1. ScV2Al20 (space group Fd-3m), dilute Fe solute: r2SCAN (remark: it replaces Al; with a chemical potential of 0.0 eV for the replaced atom) solution energy relative to the elemental solute -0.41 eV
2. ZrCu4Ag (space group F-43m), dilute V solute: r2SCAN (remark: it replaces Ag; with a chemical potential of -0.14 eV for the replaced atom) solution energy relative to the elemental solute 0.18 eV
3. A15 Mo3Ge, dilute solid solution of arsenic: r2SCAN (remark: it replaces Ge; with a chemical potential of -0.62 eV for the replaced atom) solution energy relative to the elemental solute -0.14 eV
4. TaRu3 (space group P-6m2), dilute Al solute: r2SCAN (remark: it replaces Ta; with a chemical potential of -1.07 eV for the replaced atom) solution energy relative to the elemental solute -2.06 eV
5. TaW (space group Fd-3m, #227), dilute solid solution of molybdenum: r2SCAN (remark: it replaces Ta; with a chemical potential of -0.03 eV for the replaced atom) solution energy relative to the elemental solute -0.31 eV
6. L12 ScAl3 (space group Pm-3m), dilute La solute: r2SCAN (remark: it replaces Sc; with a chemical potential of -1.92 eV for the replaced atom) solution energy relative to the elemental solute -0.63 eV
7. type-I clathrate Ba4Si23, dilute solid solution of strontium: r2SCAN (remark: it replaces Ba; with a chemical potential of -1.37 eV for the replaced atom) solution energy relative to the elemental solute -1.64 eV
8. 1T-PdTe2, dilute solid solution of gold: r2SCAN+rVV10 (remark: it replaces Pd; with a chemical potential of -1.05 eV for the replaced atom) solution energy relative to the elemental solute -0.08 eV
9. Nb3Al2C (space group P4_132, #213), dilute solid solution of silicon: r2SCAN (remark: it replaces Al; with a chemical potential of -0.69 eV for the replaced atom) solution energy relative to the elemental solute -0.50 eV
10. TiFeP (space group Pnma, #62), dilute solid solution of silicon: r2SCAN (remark: it replaces P; with a chemical potential of -2.33 eV for the replaced atom) solution energy relative to the elemental solute -1.40 eV
11. ScGe (space group Cmcm, #63), dilute solid solution of lanthanum: r2SCAN (remark: it replaces Sc; with a chemical potential of -1.79 eV for the replaced atom) solution energy relative to the elemental solute -0.85 eV
12. Cu2GeS3 (space group Imm2, #44), dilute B_S center: r2SCAN (remark: with a chemical potential of -0.6 eV for the replaced atom) solution energy relative to the elemental solute 1.89 eV
13. Ti2Ag (space group I4/mmm, #139), dilute solid solution of palladium: r2SCAN (remark: it replaces Ag; with a chemical potential of -0.13 eV for the replaced atom) solution energy relative to the elemental solute -1.25 eV
14. SrMg4Sn2 (space group P4_2/mnm, #136), dilute solid solution of copper: r2SCAN (remark: it replaces Mg; with a chemical potential of 0.0 eV for the replaced atom) solution energy relative to the elemental solute 0.66 eV
15. orthorhombic PtSi, dilute solid solution of silver: r2SCAN (remark: it replaces Si; with a chemical potential of -0.44 eV for the replaced atom) solution energy relative to the elemental solute 0.08 eV
16. HfRh (space group Pm-3m), dilute Sr solute: r2SCAN (remark: it replaces Hf; with a chemical potential of -0.45 eV for the replaced atom) solution energy relative to the elemental solute 1.07 eV
17. TaW7 (space group P4/mmm), dilute Ga solute: r2SCAN (remark: it replaces W; with a chemical potential of 0.0 eV for the replaced atom) solution energy relative to the elemental solute 0.84 eV
18. hexagonal TaSi2, dilute solid solution of iridium: r2SCAN (remark: it replaces Ta; with a chemical potential of -1.38 eV for the replaced atom) solution energy relative to the elemental solute -0.02 eV
19. theta-TaN, dilute solid solution of indium: r2SCAN (remark: it replaces Ta; with a chemical potential of -1.59 eV for the replaced atom) solution energy relative to the elemental solute 3.84 eV
20. L21 Cu2MnAl, dilute solid solution of iridium: r2SCAN (remark: it replaces Cu; with a chemical potential of -0.13 eV for the replaced atom) solution energy relative to the elemental solute -1.18 eV
21. ScSbSe (space group P4/nmm, #129), dilute solid solution of germanium: r2SCAN (remark: it replaces Se; with a chemical potential of -1.79 eV for the replaced atom) solution energy relative to the elemental solute 0.25 eV
22. auricupride (Cu3Au), dilute solid solution of aluminum: r2SCAN (remark: it replaces Cu; with a chemical potential of -0.03 eV for the replaced atom) solution energy relative to the elemental solute -0.75 eV
23. SrRh2Ga2 (space group Fddd, #70), dilute solid solution of gold: r2SCAN (remark: it replaces Rh; with a chemical potential of -1.02 eV for the replaced atom) solution energy relative to the elemental solute -0.23 eV
24. WFeB (space group Pnma), dilute Rh solute: r2SCAN (remark: it replaces Fe; with a chemical potential of 0.0 eV for the replaced atom) solution energy relative to the elemental solute 0.49 eV
25. SrNiGe3 (space group I4mm, #107), dilute solid solution of phosphorus: r2SCAN (remark: it replaces Ge; with a chemical potential of -0.12 eV for the replaced atom) solution energy relative to the elemental solute -0.53 eV
26. CrNiP (space group Pnma), dilute Rh solute: r2SCAN (remark: it replaces Cr; with a chemical potential of -0.87 eV for the replaced atom) solution energy relative to the elemental solute -0.72 eV
27. V3GeC (space group Cmcm, #63), dilute O_C center: r2SCAN (remark: with a chemical potential of -1.16 eV for the replaced atom) solution energy relative to the elemental solute -3.33 eV
28. Nb3GaC (space group Cmcm), dilute Sr solute: r2SCAN (remark: it replaces Nb; with a chemical potential of -0.49 eV for the replaced atom) solution energy relative to the elemental solute 3.62 eV
29. BaAu2 (space group P6/mmm, #191), dilute solid solution of strontium: r2SCAN (remark: it replaces Ba; with a chemical potential of -2.14 eV for the replaced atom) solution energy relative to the elemental solute -1.97 eV
30. rocksalt HfN, dilute Sr_Hf center: r2SCAN (remark: with a chemical potential of -1.16 eV for the replaced atom) solution energy relative to the elemental solute 1.14 eV
31. TiW (space group Fd-3m, #227), dilute solid solution of platinum: r2SCAN (remark: it replaces W; with a chemical potential of -0.11 eV for the replaced atom) solution energy relative to the elemental solute -1.86 eV
32. HfMn6Ge6 (space group P6/mmm), dilute Ta solute: r2SCAN (remark: it replaces Hf; with a chemical potential of -1.59 eV for the replaced atom) solution energy relative to the elemental solute -0.14 eV